Computed values

PBEsol on HSE06 geometries run on 4H-SiC, complex of a vacancy on the C sublattice and C-site N, 4H phase, S = 1/2 center at the C h site and C k site, net charge 0 e, local symmetry close to Cs finished: net spin on all the C atoms = 0.37 electrons, net spin on all the N atoms = 0.00 electrons, net spin on all the Si atoms = 0.63 electrons